trigonal ordered In$_{0.5}$Al$_{0.5}$P$_{0.5}$As$_{0.5}$ in P3m1, #156 ((0001) biaxial strain, ε = -0.8%) was studied in revPBE+D3(BJ), where its V/N equals 23 Å³/atom. Within GFN1-xTB (tight binding), NbMo3Se8 in Pmm2 (-2.25% biaxial strain in the (001) plane) (remark: doubtful: it relaxed to a cell whose proportions differ from the given one's by over 8%) is found to have a N(E) within ~0.4 eV of E$_F$ of 0.318 states/eV per atom, an E$_{strain}$ of 7.556 meV per atom and a mean in-plane stress (negative in compression) of -3.062 GPa.